Computed values

formula	system	functional	remark	result
H at the Σ11 (113)[1-10] symmetric tilt grain boundary in fcc Ir	one solute atom per 0.86 nm²	DFT (r2SCAN)	not checked against measurements	segregation energy of the interstitial solute to the free surface, referenced to an interstitial site in bulk Ir, most favourable site on either fracture surface (negative favours segregation) -1.89 eV
H at the coincidence interface of Ir(111) with Ta-terminated WC-type TaN(0001)	one solute atom per 1.02 nm², matched at 16:13 surface cells, rotated by 13.9°, TaN strained by 2.7% and 2.7%	DFT (r2SCAN)	not checked against measurements; an idealized interface, with no sites tried inside the TaN; the host has moments that may be an artifact; the conductor would break within itself first	free-surface segregation energy from an interstitial site in bulk Ir (negative if bound), solute on the Ir fracture surface -1.64 eV
N at the Ir(111)/TiN(001) coincidence interface	1 solute per 1.02 nm², 16:11 surface unit cell match, twist angle 4.3°, TiN strain 3.6% and 0.3%	DFT (r2SCAN)	not checked against measurements; an idealized interface, with no sites tried inside the TiN	free-surface segregation energy from an interstitial site in bulk Ir (negative if bound), solute on the Ir fracture surface -3.10 eV
H at the coincidence interface of Ir(111) with O-terminated α-quartz SiO2(0001)	one solute atom per 0.83 nm², matched at 13:4 surface cells, rotated by 13.9°, SiO2 strained by -0.4% and -0.4%	DFT (r2SCAN)	not checked against measurements; an idealized interface, with no sites tried inside the SiO2; the partner has distorted; the fracture surfaces are metastable; the bare oxygen-rich face may have a lower form	free-surface segregation energy from an interstitial site in bulk Ir (negative if bound), solute on the Ir fracture surface -1.52 eV
C impurity at the coincidence-matched Ir(111)/bilayer-graphene heterointerface	one solute in every 0.83 nm², 13:16 surface cells coincident, 13.9° twist, graphene lattice strained by -0.5% and -0.5%	r²SCAN+rVV10	not checked against measurements; an idealized interface, with no sites tried inside the graphene; may not be fully relaxed	free-surface segregation energy from an interstitial site in bulk Ir (negative if bound), solute on the Ir fracture surface -2.44 eV
hydrogen at the coherent heterophase boundary joining the (111) plane of iridium to the (0001) plane of ruthenium	interfacial solute density of one atom per 0.77 nm², 1:1 surface cells in coincidence at 0°, ruthenium layer strained by 0.5% and 0.5%	DFT (r2SCAN)	not checked against measurements; an idealized interface, with no sites tried inside the Ru; the conductor would break within itself first	free-surface segregation energy from an interstitial site in bulk Ir (negative if bound), solute on the Ir fracture surface -1.62 eV
N at the coincidence-site interface formed by joining Ir(111) to Ti(0001)	interfacial solute density of one atom per 1.02 nm², 16:13 surface cells in coincidence at 13.9°, titanium layer strained by 2.7% and 2.7%	DFT (r2SCAN)	not checked against measurements; an idealized interface, with no sites tried inside the Ti; the interface's composition is only metastable; a lower structure may exist; the conductor would break within itself first	free-surface segregation energy from an interstitial site in bulk Ir (negative if bound) (solute on the Ti fracture surface) -6.03 eV